Calculated properties

We ran r²SCAN on the S-Mg pair (S_C–Mg_C) in cubic diamond (carbon) (ground-state structure at each charge state q) (remark: the spin is unsure) and found that its lowest principal value of the force dipole tensor at defect charge q = +2, Fermi level at the top of the valence band (positive when it dilates the crystal) is 29.5 eV, its middle eigenvalue of the elastic dipole tensor, charge state +2, EF at the valence band maximum (positive for lattice expansion) is 57.0 eV and its largest principal elastic dipole component, q = +2, Fermi level referenced to and set at the VBM (positive sign for lattice dilation) is 57.3 eV.
When Rh on a lattice site (Rh_Ge) in diamond-cubic germanium (space group Fd3̄m) (ground-state structure at each charge state q) is calculated with HSE, the minimum principal component of the elastic dipole tensor for q = 0 (positive = expansive) is -5.2 eV, the intermediate eigenvalue of the elastic dipole tensor in charge state 0 (positive for lattice expansion) is -4.1 eV and the largest principal value of the elastic dipole tensor in charge state 0 (positive for lattice expansion) is 3.4 eV.
When La on Zr's site next to Sc on Hf's site in HfZrO4 (space group Pc) (an ordered alloy, in its lowest form at each charge) is calculated with DD-r2SCAN (remark: the pair may not be bound; not checked against measurements), the lowest principal value of the force dipole tensor at defect charge q = -2, Fermi level at the top of the valence band (positive when it dilates the crystal) is 14.2 eV, the middle eigenvalue of the elastic dipole tensor, charge state -2, EF at the valence band maximum (positive for lattice expansion) is 21.2 eV and the largest principal elastic dipole component, q = -2, Fermi level referenced to and set at the VBM (positive sign for lattice dilation) is 28.1 eV.
When the vacancy-Si pair (Va_In–Si_In) in CuAu-I ordered InGaAs₂ (space group P4̄m2) (chemically ordered alloy, most stable configuration at every charge state) is calculated with r²SCAN (remark: the spin is unsure; not checked against measurements), the minimum principal component of the elastic dipole tensor for q = 0 (positive = expansive) is -18.7 eV, the intermediate eigenvalue of the elastic dipole tensor in charge state 0 (positive for lattice expansion) is -15.3 eV and the largest principal value of the elastic dipole tensor in charge state 0 (positive for lattice expansion) is -10.7 eV.
We ran HSE on Zr on Al's site next to interstitial H in alpha-Al2O3 (space group R-3c) (in its lowest form at each charge) (remark: the supercell may bias an open shell's anisotropy; not checked against measurements) and found that its lowest principal value of the force dipole tensor at defect charge q = -1, Fermi level at the top of the valence band (positive when it dilates the crystal) is 12.1 eV, its middle eigenvalue of the elastic dipole tensor, charge state -1, EF at the valence band maximum (positive for lattice expansion) is 32.0 eV and its largest principal elastic dipole component, q = -1, Fermi level referenced to and set at the VBM (positive sign for lattice dilation) is 33.3 eV.
When the N-Ge pair (N_O–Ge_Zr) in monoclinic zirconium(IV) oxide (ground-state structure at each charge state q) is calculated with r²SCAN (remark: not checked against measurements), the lowest principal value of the force dipole tensor at defect charge q = +3, Fermi level at the top of the valence band (positive when it dilates the crystal) is -2.6 eV, the middle eigenvalue of the elastic dipole tensor, charge state +3, EF at the valence band maximum (positive for lattice expansion) is 3.6 eV and the largest principal elastic dipole component, q = +3, Fermi level referenced to and set at the VBM (positive sign for lattice dilation) is 6.7 eV.
We ran r²SCAN on the Fe-Ga pair (Feᵢ–Ga_Si) in diamond cubic elemental silicon (space group Fd3̄m) (ground-state structure at each charge state q) and found that its minimum principal component of the elastic dipole tensor for q = 0 (positive = expansive) is 3.0 eV, its intermediate eigenvalue of the elastic dipole tensor in charge state 0 (positive for lattice expansion) is 3.0 eV and its largest principal value of the elastic dipole tensor in charge state 0 (positive for lattice expansion) is 4.2 eV.
We ran HSE on the Sc-Mg pair (Sc_Hf–Mg_Hf) in monoclinic hafnium(IV) oxide (space group P2₁/c) (ground-state structure at each charge state q) (remark: the pair may not be bound; not checked against measurements) and found that its lowest principal value of the force dipole tensor at defect charge q = -3, Fermi level at the top of the valence band (positive when it dilates the crystal) is -1.8 eV, its middle eigenvalue of the elastic dipole tensor, charge state -3, EF at the valence band maximum (positive for lattice expansion) is -1.3 eV and its largest principal elastic dipole component, q = -3, Fermi level referenced to and set at the VBM (positive sign for lattice dilation) is 12.2 eV.
We ran r²SCAN on interstitial Ge in cubic BAs (space group F-43m) (in the lowest form on its migration path) (remark: not checked against measurements) and found that its minimum principal component of the elastic dipole tensor for q = 0 (positive = expansive) is 18.1 eV, its intermediate eigenvalue of the elastic dipole tensor in charge state 0 (positive for lattice expansion) is 22.9 eV and its largest principal value of the elastic dipole tensor in charge state 0 (positive for lattice expansion) is 41.4 eV.
We ran DD-r2SCAN on the P-Be pair (P_C–Be_Si) in 4H-carborundum (ground-state structure at each charge state q) (remark: not checked against measurements) and found that its lowest principal value of the force dipole tensor at defect charge q = -1, Fermi level at the top of the valence band (positive when it dilates the crystal) is 11.7 eV, its middle eigenvalue of the elastic dipole tensor, charge state -1, EF at the valence band maximum (positive for lattice expansion) is 12.8 eV and its largest principal elastic dipole component, q = -1, Fermi level referenced to and set at the VBM (positive sign for lattice dilation) is 16.9 eV.
We ran r²SCAN on interstitial S (Sᵢ) in CaF₂ (calcium difluoride) (space group Fm3̄m) (minimum-energy geometry along the jump path) (remark: a rival form or path lies close; not checked against measurements) and found that its lowest principal value of the force dipole tensor at defect charge q = +2, Fermi level at the top of the valence band (positive when it dilates the crystal) is 15.8 eV, its middle eigenvalue of the elastic dipole tensor, charge state +2, EF at the valence band maximum (positive for lattice expansion) is 15.8 eV and its largest principal elastic dipole component, q = +2, Fermi level referenced to and set at the VBM (positive sign for lattice dilation) is 16.6 eV.
When the Sn-Cd pair (Sn_In–Cd_In) in zinc-blende indium monophosphide (ground-state structure at each charge state q) is calculated with r²SCAN, the minimum principal component of the elastic dipole tensor for q = 0 (positive = expansive) is -0.2 eV, the intermediate eigenvalue of the elastic dipole tensor in charge state 0 (positive for lattice expansion) is 0.0 eV and the largest principal value of the elastic dipole tensor in charge state 0 (positive for lattice expansion) is 0.0 eV.